Calculated properties

DD-RSH-CAM predicts that Zr on In's site in InAlP2 in P-4m2 has a shortest Zr–P separation, defect charge +1 of 2.52 angstrom, an off-center distance of the Zr dopant, charge state +1 of 0.02 angstrom, a shortest Zr–P separation, defect charge -1 of 2.54 angstrom and an off-center distance of the Zr dopant, charge state -1 of 0.01 angstrom.